Simulation summary

[PBEsol+DMFT] Cu2ZnO3 (Pmmn), (100) surface, 5.9 Å film: largest screened d-shell local moment in the paramagnetic phase = 0.873 Bohr magnetons, largest instantaneous d-shell moment m_inst = 0.951 Bohr magnetons
[PBEsol+DMFT] FeGa3 (P42/mnm): largest screened d-shell local moment in the paramagnetic phase = 0.042 Bohr magnetons, largest instantaneous d-shell moment m_inst = 1.638 Bohr magnetons
[PBEsol+DMFT] Heusler MnCo2Si, substitutional iridium impurity at the manganese site (IrMn), site fraction 1/8: largest screened d-shell local moment in the paramagnetic phase = 3.307 Bohr magnetons, largest instantaneous d-shell moment m_inst = 3.508 Bohr magnetons
[PBEsol+DMFT] BaFeO6I (P312), neutral oxygen vacancy (VO), supercell of 27 atoms (remark: not the ground state): largest screened d-shell local moment in the paramagnetic phase = 4.708 Bohr magnetons, largest instantaneous d-shell moment m_inst = 4.736 Bohr magnetons
[PBEsol+DMFT] AgCuF6 (C2): largest screened d-shell local moment in the paramagnetic phase = 0.271 Bohr magnetons, largest instantaneous d-shell moment m_inst = 0.962 Bohr magnetons
[PBEsol+DMFT] (010) Ni7Zn3 surface (C2/m), 3.6 Å thick: largest screened d-shell local moment in the paramagnetic phase = 0.461 Bohr magnetons, largest instantaneous d-shell moment m_inst = 1.005 Bohr magnetons, effective mass enhancement = 2.838
[PBEsol+DMFT] Cu2Sb-type manganese aluminum germanide (P4/nmm), substitutional tin impurity at the germanium site (SnGe), with 25% tin: largest screened d-shell local moment in the paramagnetic phase = 1.815 Bohr magnetons, largest instantaneous d-shell moment m_inst = 2.500 Bohr magnetons
[PBEsol+DMFT] ordered inverse spinel dimagnesium titanate, substitutional molybdenum impurity at the titanium site (MoTi), site fraction 1/4: largest screened d-shell local moment in the paramagnetic phase = 1.769 Bohr magnetons, largest instantaneous d-shell moment m_inst = 2.136 Bohr magnetons
[PBEsol+DMFT] OsRuP4 (P2/m), (110) surface, 5.0 Å film: largest screened d-shell local moment in the paramagnetic phase = 0.041 Bohr magnetons, largest instantaneous d-shell moment m_inst = 1.440 Bohr magnetons
[PBEsol+DMFT] YMn2Ge2 (I4/mmm): largest screened d-shell local moment in the paramagnetic phase = 2.195 Bohr magnetons, largest instantaneous d-shell moment m_inst = 2.776 Bohr magnetons
[PBEsol+DMFT] PtAu2Zn (I-4m2), Mn substituting for Pt, 1 in 8: largest screened d-shell local moment in the paramagnetic phase = 3.698 Bohr magnetons, largest instantaneous d-shell moment m_inst = 3.792 Bohr magnetons
[PBEsol+DMFT] Ba3ZrTi2O9 (Amm2), substitutional hydrogen impurity at the oxygen site (HO) (next to 1 Ti), site fraction 1/18: largest screened d-shell local moment in the paramagnetic phase = 0.054 Bohr magnetons, largest instantaneous d-shell moment m_inst = 1.133 Bohr magnetons
[PBEsol+DMFT] SnV2S6 (C2/m): largest screened d-shell local moment in the paramagnetic phase = 0.595 Bohr magnetons, largest instantaneous d-shell moment m_inst = 1.845 Bohr magnetons, effective mass enhancement = 1.512
[PBEsol+DMFT] PtCu4Ni2 (P-1): largest screened d-shell local moment in the paramagnetic phase = 0.243 Bohr magnetons, largest instantaneous d-shell moment m_inst = 1.004 Bohr magnetons, effective mass enhancement = 1.711
[PBEsol+DMFT] diarsenic triselenide (As2Se3) (C2/m), substitutional copper impurity at the arsenic site (CuAs) (6-fold site), site fraction 1/12: largest screened d-shell local moment in the paramagnetic phase = 0.011 Bohr magnetons, largest instantaneous d-shell moment m_inst = 0.198 Bohr magnetons
[PBEsol+DMFT] MoW2O8 (Amm2): largest screened d-shell local moment in the paramagnetic phase = 0.189 Bohr magnetons, largest instantaneous d-shell moment m_inst = 1.594 Bohr magnetons